Within DFT-r2SCAN, glassy silicon-nitrogen-hydrogen (30 at.% Si, 38 at.% N and 32 at.% H, density 2.204 g/cm³) (remark: a learned potential made the glass) is found to have a static dielectric constant of 6.02.
Within DFT-r2SCAN, glassy Ga0.44Zn0.35Ge0.21O1.43 (remark: a learned potential made the glass) is found to have a static dielectric constant of 11.9.
Within DFT-r2SCAN, glassy Zr0.41Hf0.39Nb0.2O2.1 (remark: a learned potential made the glass) is found to have a static dielectric constant of 22.9.
Within DFT-r2SCAN, glassy hafnium aluminum oxynitride (Al/(Hf+Al) = 0.07, N/(N+O) = 0.31) (remark: a learned potential made the glass) is found to have a static dielectric constant of 23.0.